Computed values

With DFT (r2SCAN), we obtain for the (10-14) surface of ZnAl (R-3m) (slab: large) a ΔE_Cl* (r2SCAN) of -1.32 eV.

With DFT (r2SCAN), we obtain for the (001) face of CuAl intermetallic (P2/m, monoclinic) (slab: large) a ΔE_Cl* (r2SCAN) of -0.88 eV.

With DFT (r2SCAN), we obtain for the (0001) face of Mg13Cu15Be5 intermetallic (P3m1, trigonal) (slab: large) a ΔE_Cl* (r2SCAN) of -1.99 eV, an OH adsorption energy (r2SCAN) of -1.90 eV and a difference in adsorption energy (Cl minus OH) at the r2SCAN level of -0.08 eV.

With DFT (r2SCAN), we obtain for NiCu4Ge (nickel copper germanide) (P2_1/m, monoclinic) (slab: large) (remark: −1.30 eV and −1.24 eV on other faces) a ΔE_Cl* (r2SCAN) of -0.87 eV.